rhodium (Rh) in No. 225, cleavage along a (111) plane doped with Zr at Rh sites, Zr areal density 4.0 nm⁻², i.e. 1 per 4 in-plane primitive cells, uncharged cell, interlayer spacing 2.19 Å at the cut; PBEsol on rescaled r2SCAN geometries (remark: the same calculation in r2SCAN missed its lab check; may be of another magnetic state); change in the relaxed work of separation per Zr atom (its segregation energy from the crystal to the new surface, negative if it embrittles): -0.22 eV; relative change in the relaxed work of separation (from the pure crystal's): -3.0 %
copper (Cu) in No. 225, cleavage along a (100) plane doped with Zr at Cu sites, Zr areal density 3.92 nm⁻², i.e. 1 per 4 in-plane primitive cells, uncharged cell, interlayer spacing 1.79 Å at the cut; r2SCAN+rVV10 on r2SCAN geometries (remark: the same calculation in r2SCAN missed its lab check); change in the relaxed work of separation per Zr atom (its segregation energy from the crystal to the new surface, negative if it embrittles): -0.65 eV; relative change in the relaxed work of separation (from the pure crystal's): -10.0 %